First-principles data

1. Ir(MeCp)(cod) adsorbed on Ir(211), cod: 1,5-cyclooctadiene: rev-vdW-DF2 shortest Ir(adsorbate)–Ir(surface) bond length 2.66 Å, shortest C–Ir bond length between adsorbate and surface 2.11 Å, longest intra-adsorbate C-C bond length 1.55 Å, largest Ir-C bond length inside the adsorbate 2.24 Å